DFT results

At the GGA-PBE level, the (0001) InCu3O2 surface [R-3m, no. 166] (film thickness 13.1 Å) shows a surface energy of 0.06 J/m^2. According to GGA-PBE, CsPbBrCl2 [P4/mmm, no. 123] has a CBM effective mass of 0.23 mₑ.